Relaxed structures from a DFT study of C on O's site next to Ta on Zr's site in ZrO2 (P21/c); on the O site with 4 Zr at a mean 2.21 Å

They can include metastable forms, forms that only their symmetry keeps from distorting, and reference structures, such as a clean host or a free molecule. Many lattices were held, and may come from another functional. Learned potentials proposed many of the starting structures, and made any amorphous part.

A supercell with the defect (1 C, 95 O, 1 Ta and 47 Zr atoms, net moment 1 μB), relaxed in HSE06:
144
Lattice="-4.2917 -10.4497 -5.2508 4.2917 -10.4497 5.2508 -11.1685 5.2249 5.2802" pbc="T T T"
Zr -3.378 -10.218 -3.717
O -4.952 -9.108 -2.743
O -4.523 -11.782 -2.52
O -4.495 -6.569 -2.494
O -2.596 -14.768 -1.829
O -7.764 -9.567 -1.843
O -2.625 -9.556 -1.83
O -2.633 -4.337 -1.829
Zr -6.058 -10.677 -1.498
Zr -6.054 -5.448 -1.512
Zr -3.808 -13.3 -1.096
Zr -8.96 -8.065 -1.09
Zr -3.815 -8.056 -1.09
O -2.108 -17.394 -0.779
O -7.267 -12.16 -0.773
O -2.107 -12.16 -0.788
O -12.428 -6.924 -0.764
O -7.254 -6.942 -0.779
O -2.108 -6.94 -0.789
O -0.273 -3.913 -0.15
O -0.215 -19.646 -0.125
O -5.374 -14.408 -0.082
O -0.22 -14.407 -0.127
O -10.528 -9.177 -0.115
O -5.381 -9.184 -0.116
O -0.231 -9.175 -0.124
O -10.533 -3.958 -0.1
O -5.348 -3.953 -0.109
O -4.927 -11.717 0.129
O -10.082 -6.498 0.142
O -4.925 -6.49 0.139
O -3.038 -13.975 0.797
O -8.196 -8.741 0.798
O -3.052 -8.727 0.805
O -13.352 -3.507 0.822
O -8.198 -3.514 0.805
O -3.012 -3.446 0.806
Zr -1.342 -18.068 1.108
Zr -6.491 -12.84 1.118
Zr -1.338 -12.844 1.099
Zr -11.647 -7.616 1.118
Zr -6.49 -7.61 1.117
Zr -1.336 -7.602 1.11
Zr -11.643 -2.388 1.126
Zr -6.492 -2.391 1.114
Ta -1.346 -2.335 1.101
Zr -4.244 -15.459 1.547
Zr 0.907 -15.454 1.522
Zr -9.397 -10.227 1.543
Zr -4.243 -10.228 1.536
Zr 0.904 -10.224 1.519
Zr -9.4 -5.003 1.547
Zr -4.228 -4.992 1.547
Zr 0.9 -4.969 1.526
Zr -4.262 0.227 1.523
O -2.534 -11.351 1.839
O -2.534 -6.105 1.837
O -2.507 -0.938 1.809
O -2.536 -16.585 1.852
O -7.685 -11.344 1.853
O -12.85 -6.129 1.865
O -7.695 -6.126 1.853
O -7.687 -0.902 1.853
C -0.798 -3.789 2.426
O -5.81 -14.333 2.527
O -0.662 -14.334 2.504
O -10.959 -9.106 2.519
O -5.809 -9.106 2.513
O -0.661 -9.112 2.505
O -10.967 -3.881 2.528
O -5.821 -3.875 2.509
O -5.805 1.339 2.508
O -5.361 -17.021 2.769
O -10.496 -11.793 2.777
O -5.355 -11.795 2.761
O -0.201 -11.796 2.75
O -10.514 -6.566 2.773
O -5.36 -6.564 2.759
O -0.208 -6.581 2.759
O -10.513 -1.342 2.771
O -5.351 -1.34 2.761
O -8.634 -14.775 3.438
O -3.473 -14.78 3.432
O -3.486 -9.567 3.432
O 1.67 -9.556 3.416
O -8.63 -9.549 3.435
O -8.635 -4.322 3.438
O -8.632 0.901 3.428
O -3.54 -4.373 3.466
Zr -6.924 -15.896 3.747
Zr -6.921 -10.671 3.742
Zr -1.772 -10.673 3.73
Zr -6.922 -5.443 3.744
Zr -6.924 -0.224 3.744
Zr -12.076 -10.68 3.752
Zr -12.076 -5.449 3.755
Zr -1.764 -5.427 3.757
Zr -12.083 -0.217 3.755
Zr 0.478 -13.281 4.145
Zr -9.825 -13.283 4.175
Zr -4.675 -13.287 4.167
Zr -9.828 -8.06 4.172
Zr -4.676 -8.059 4.166
Zr 0.47 -8.056 4.152
Zr -9.835 -2.828 4.176
Zr -4.681 -2.837 4.17
Zr -9.832 2.38 4.168
O 2.212 -12.193 4.447
O -8.117 -12.163 4.484
O -2.959 -12.173 4.469
O -2.971 -6.975 4.474
O -8.119 -6.938 4.481
O -8.126 -1.707 4.486
O -6.246 -9.183 5.146
O -1.089 -9.185 5.138
O -6.246 -3.956 5.148
O -10.944 -11.727 5.408
O -5.783 -11.724 5.391
O -0.628 -11.716 5.381
O -10.943 -6.492 5.4
O -5.79 -6.495 5.399
O -0.633 -6.501 5.394
O -5.795 -1.266 5.394
O -10.952 -1.249 5.397
O -10.988 3.927 5.45
O 1.25 -8.757 6.044
O -9.045 1.697 6.034
O -9.065 -8.732 6.07
O -3.916 -8.742 6.063
O -9.07 -3.506 6.068
O -3.914 -3.502 6.069
Zr -7.356 -7.615 6.374
Zr -2.212 -7.615 6.36
Zr -7.361 -2.382 6.38
Zr -5.11 -10.231 6.791
Zr -5.109 -4.998 6.795
O -8.551 -11.344 7.11
O -8.55 -6.116 7.106
O -3.399 -6.119 7.101
O -8.543 -0.908 7.134
O -6.671 -9.108 7.77
O -6.677 -3.88 7.779
O -6.223 -6.562 8.04
Zr -7.791 -5.437 8.993
